DFT results

formula & space group & system & method & remark & result \\
\hline
α-quartz SiO$_2$ & - & N interstitial, charge 0, spin 1/2, about C1 symmetry, nucleus: Si with 3 O at 1.60 to 1.61 Å and 1 N at 1.74 Å, 2.41 Å from the atom with the most spin & PBEsol on HSE06 geometries & - & N↑ − N↓ in the atom's Voronoi cell 0.014 electrons \\
a-HfO$_2$ surface, no adsorbates & - & reaction Hf(OCH3)2* + CH3OH(g) → Hf(OCH3)3* + H* (on O) at a top Hf atom (originally bonded to 5 O), surface unit cell of 1.19 nm² & RPBE//r²SCAN+rVV10 & not checked against measurements; a state may be metastable; one patch of a glass that a learned potential made & energy of reaction for ligand uptake 0.37 eV \\
an isolated pair of neutral Ne and Rh atoms & - & lowest electronic state found, the interaction energy over the bare nuclei's repulsion & scalar-relativistic r²SCAN & not checked against measurements & V(r)/[Z₁Z₂e²/(4πε₀r)] at a separation of 0.2 Å 0.260; V(r)/[Z₁Z₂e²/(4πε₀r)] at a separation of 0.25 Å 0.201; V(r)/[Z₁Z₂e²/(4πε₀r)] at a separation of 0.3 Å 0.157; V(r)/[Z₁Z₂e²/(4πε₀r)] at a separation of 0.35 Å 0.125; V(r)/[Z₁Z₂e²/(4πε₀r)] at a separation of 0.4 Å 0.103; V(r)/[Z₁Z₂e²/(4πε₀r)] at a separation of 0.45 Å 0.0846 \\
amorphous InGaZnO4 & - & In atom (bonded to 4 O and 1 H; to 5 O without the defect; 1.88 Å from the defect) at interstitial H (charge -1; as H on metal; nearest metals Ga at 1.8 Å, In at 1.9 Å, Ga at 2.7 Å, Zn at 3.0 Å and In at 3.1 Å) & r2SCAN & not checked against measurements; a learned potential made the glass; usually not the lowest form at this charge; without the cell's charged background, about 0.2 eV higher per unit of positive charge; with the core hole its sign may differ & initial-state indium 1s core-electron binding energy minus its mean value in the film without defects 0.03 eV; In 1s binding energy shift without final-state effects, relative to the same atom in the absence of the defect 0.02 eV \\
gas-phase reaction AlH2(NiPr2) → AlH + HNiPr2 & - & - & r²SCAN-D4//PBE0-D3(BJ) & not checked against measurements; the program warned about an electronic state & ΔH‡_298K for a single step 251.3 kJ/mol \\
W–S divacancy in freestanding monolayer 2H-WS$_2$ & - & - & rev-vdW-DF2 & - & stable defect charge q (E$_F$ = midgap) 0.00 e \\
tetragonal Ti-Al compound TiAl$_3$ & I4/mmm, #139 & Zr diffusion by exchange with a vacancy, substitutional on the Al site, paired with V_Al & r2SCAN & not checked against measurements; an upper bound; activation energies built on it missed their lab check & E$_m$ in the (001) plane 1.86 eV; upper limit on the migration energy for diffusion in all three dimensions 2.63 eV; E$_{saddle}$,max (solute hops) − E$_{min}$ (solute–vacancy pair) 1.27 eV \\
Ti-doped polar orthorhombic ZrO$_2$ (Pca2₁) with Ti on 12.5% of cation sites & - & no applied stress, Zr$_{28}$Ti$_4$O$_{64}$ quasirandom supercell (one configuration), homogeneous reversal via polar-spacer layer interchange & r2SCAN & not checked against measurements & energy of the switched state relative to the initial state, with the dopant sites unchanged -3.0 meV per formula unit; P$_s$ = ΔP/2 along the c axis 42.6 μC/cm² \\
hydrogenated amorphous silicon carbonitride (SiCN:H) with 39% H (modelled as Si36N22C28H54) & - & one N2 molecule, at one cell's bottleneck, in a ring of 13 Si, 10 C and 3 N atoms, centred 1.78 Å from the nearest atom of the undisturbed glass, closest contact N to H 2.28 Å & rev-vdW-DF2 on r²SCAN+rVV10 geometries & not checked against measurements; the glass is a bond-switching model & permeation barrier (highest point on the lowest-barrier path through the glass, relative to the free gas) 0.58 eV; diffusion barrier (highest point on the lowest-barrier path through the glass, relative to the lowest-energy site) 0.82 eV \\
zinc-blende GaAs & F-43m & B on Ga's site next to O on As's site, in its lowest form at each charge & r2SCAN & - & V$_{rel}$ (q = +1, E$_F$ = VBM) -6.7 Å3; relaxation volume at charge +1, Fermi level at the bottom of the conduction band 11.0 Å3; lowest (most negative or least positive) strain derivative of the formation energy among defect orientations, (001) biaxial tension, charge state +1, Fermi level at the valence band maximum -3 meV/%; (dE_f/dε_∥)_max over orientations, (001) biaxial strain, tension positive, q = +1, E$_F$ = E$_{VBM}$ 110 meV/%; strain sensitivity of the defect formation energy under [110] uniaxial tensile stress, signed minimum over orientations (q = +1, Fermi level at VBM) -20 meV/%; maximum strain derivative of the defect formation energy over orientations, uniaxial tension along [110], charge state +1, Fermi level at the VBM 64 meV/% \\
acetylacetone (enol) adsorbed on a free monolayer of MoS2 & - & coverage 0.72 per nm², intact & r²SCAN+rVV10 & not checked against measurements & E$_{ad}$ (negative values indicate attraction to the surface) -0.54 eV \\
free-standing (110) film of 10 cation layers cut from zinc blende (F-43m) AlN & - & planes indexed in a 4.4 × 4.4 × 4.4 Å lattice, (2×2) surface mesh, loading of 3 H$_2$O/54 Å² on each face & r²SCAN+rVV10 & not checked against measurements & average bond length of 3-fold coordinated surface O 1.81 angstrom; mean Bader charge of 3-coordinate oxygen at the surface -1.69 e \\
conversion of adsorbed Ti(NH)Br$_2$ to adsorbed Ti(HBr)NBr on the N/Ti-terminated TiN(100) surface & - & - & harmonic transition-state theory on rev-vdW-DF2 & this method missed its lab check on barriers & log10(k$_f$/s⁻¹) at 200 °C -16.8; log10(k$_f$/s⁻¹) at 300 °C -11.5; log10(k$_f$/s⁻¹) at 400 °C -7.8; log10 of the reverse rate coefficient in s⁻¹ at 300 °C 11.8 \\
HCl/α-Al$_2$O$_3$(0001) adsorption system (5.1 molecules nm⁻², initially clean surface) & - & surface unit cell of 1.37 nm² & r²SCAN+rVV10 & from a provisional projection & arithmetic mean of the H-O ICOHP over added H atoms bonded to 1 O -9.14 eV; mean ICOBI per H–O bond, added H with 1 O neighbours 0.76 \\
gas-phase reaction SOCl2 → SCl2 + O & - & - & CCSD(T)//PBE0-D3(BJ) & not checked against measurements & bond dissociation enthalpy at 298 K 416.6 kJ/mol \\
a free-standing (001) film of 5 cation layers cut from tetragonal (P42/nmc) Hf0.5Zr0.5O2 & - & indexed on a 3.6 × 3.6 × 5.2 Å cell, Hf and Zr in alternate planes, bare & r²SCAN+rVV10 & not checked against measurements & diagonal component of the surface stress tensor along the 5.06 Å cell edge (tension positive) 2.04 N/m; diagonal component of the surface stress tensor perpendicular to the 5.06 Å lattice vector (tension taken as positive) 2.13 N/m; absolute off-diagonal component of the surface stress tensor, with one axis along the 5.06 Å cell edge 0.02 N/m \\